CoFeNi3 (#63), (001)-oriented surface, 6.9 Å thick
functional: MACE-MPA-0 (machine-learned potential)
surface energy per unit area: 2.51 J/m2

F4H4O2RbV (#15), point defect Va_F^0 (site 1 of 2), simulation box of 24 atoms
functional: hybrid DFT (HSE06)
remark: doubtful
theoretical max. energy gap near EF: 2.311 eV

ordered Ta0.25Nb0.75Mo (#47), point defect W_Mo (next to 4 Nb and 4 Ta), 1 out of 16
functional: DFT-PBEsol
energy of substitution: 0.17 eV

Rb2NaIrBr6 (P-3m1), (10-10) surface, 19.1 Å film
functional: PET-OMAD-S+D3(BJ) (machine-learned potential)
surface energy per unit area: 0.24 J/m2

Cd3Se4Sn (#121), (100)-oriented surface, 12.5 Å thick
functional: DFT (r2SCAN)
ionisation energy: 5.50 eV

As2Mg2Y (#164), (10-11)-oriented surface, 13.1 Å thick
functional: DFT (r2SCAN)
vacuum work function: 2.35 eV

Mg5O6Zn (#123), point defect Ag_Zn, 1 out of 4
functional: DFT (LDA)
remark: doubtful
total magnetic moment per cell: 0.252 μ_B
maximum local spin moment: 0.097 μ_B

HfSe5TeVZr (#1)
functional: HISS
maximum local spin moment: 1.869 μ_B

AsCaSY (#160)
functional: HISS
cell volume per atom: 24.2 A^3/atom

Br2PtSe2 (#12), sheet, 1 monolayer
functional: DFT (LDA)
CBM depth below vacuum: 5.35 eV

Ag2Al9CuTi3 (#146)
functional: DFT (r2SCAN)
cell volume per atom: 17.5 A^3/atom

Co3Fe2Ge (#164), point defect v_Co^0 (next to 5 Fe and 3 Ge), simulation box of 36 atoms
functional: GAM
remark: doubtful
average DOS within approximately ±0.4 eV of the Fermi level: 0.483 states/eV per atom
electron spin polarization in an energy window around EF: -38.68 %

ordered Ga0.125Al0.875P (#111)
functional: HISS
theoretical max. energy gap near EF: 2.620 eV
theoretical HOMO-LUMO energy gap ΔEHL: 2.620 eV

Gd2S3 (Pnma), (001) surface, 7.5 Å film
functional: HSE12
CBM depth below vacuum: 4.93 eV

GaHf2SiTa2 (#5)
functional: DFT (r2SCAN)
mass per unit volume: 12.89 g/cm^3
mean NN distance: 2.670 Å
mean nearest-neighbour (NN) distance of gallium for a coordination number of 10: 2.701 Å
mean nearest-neighbour (NN) distance of silicon for a coordination number of 10: 2.701 Å

Y2Ir3Ga (P63/mmc), (10-10) surface, 4.7 Å film
functional: HISS
remark: doubtful: it includes the strain energy of another functional's geometry
surface energy per unit area: 1.96 J/m2